DFT results

[MACE-MPA-0 (machine-learned potential)] ordered Cd0.2Zn0.8O in No. 119: bulk modulus = 117 GPa
[r2SCAN meta-GGA] Ba2ZnP2 in Ibam: highest zone-centre vibration of the computed cell = 271.3 cm⁻¹
[r2SCAN meta-GGA] BeCd3S2Se2 in No. 160, same cell size and shape as BeZn3S2Se2: lowest optical phonon at the zone centre (negative if imaginary) = -42.79 cm⁻¹, mean electronic relative permittivity = 5.923, long-wavelength refractive index (mean over directions) = 2.434
[DFT (PBEsol)] BaRh2Cu3 intermetallic in No. 191 (remark: without LO-TO splitting): highest zone-center phonon = 241 cm⁻¹